Calculated properties

Calculations on Nb3Te (Pm-3n) with the Boltzmann equation for a metal (on r2SCAN's electron-phonon coupling, with PBEsol's spin-orbit correction) yield a mean free path of electrons at 300 K of 4.0 nm, a phonon-limited resistivity at 300 K of 35.18 μΩ cm, a resistivity at 300 K of a square wire 8 nm wide in r2SCAN, with any correction for spin-orbit coupling of 53.9 μΩ cm, a Drude lifetime of the electrons at 300 K in r2SCAN, with any correction for spin-orbit coupling of 6.8 fs, a ratio of the highest to the lowest resistivity by direction in r2SCAN, with any correction for spin-orbit coupling of 1.00 and a phonon-limited resistivity at 300 K along the best direction in r2SCAN, with any correction for spin-orbit coupling of 35.18 μΩ cm.
With r2SCAN with the coupling to phonons, we obtain for Lu3Os (Pnma, no. 62) a Sommerfeld coefficient γ in r2SCAN of 6.53 mJ/(mol K²).